First-principles data

## Ni$_{3}$CuK$_{4}$F$_{12}$ (Im$\bar{3}$m, #229)
r²SCAN+U results
magnetic moment: 0.1 μ_B/atom

## Cs6Fe2O5 (Cm)
r²SCAN+U+rVV10 results
magnetic moment: 0.0 μ_B/atom

## PtPd$_{2}$Cr (I$\bar{4}$m2, #119)
r2SCAN results
magnetic moment: 0.0 μ_B/atom

## Fe$_{2}$Lu$_{2}$O$_{7}$ (Fd$\bar{3}$m, #227)
r²SCAN+U results
magnetic moment: 0.7 μ_B/atom